{"formula": "HfPdTe4", "sg": "P-3m1", "xc": "hybrid DFT (HSE06)", "theoretical band gap [eV]": 0.00}
{"formula": "orthorhombic ZnSnO3 (zinc tin oxide)", "sg": "#38", "expt.": "ZnSnO3 (phase not stated): band gap = 3.5 eV (1e+20 carriers per cm³)", "xc": "r²SCAN+D3(BJ)", "theoretical band gap [eV]": 1.01}
{"formula": "orthorhombic Sn2AlNbO6 (tin aluminum niobium oxide)", "sg": "#25", "xc": "hybrid DFT (HSE06)", "theoretical band gap [eV]": 2.06}
{"formula": "orthorhombic Li2GeSe2Te", "sg": "#44", "case": "(001)-plane biaxial strain: +3%", "xc": "mTASK", "theoretical band gap [eV]": 1.84}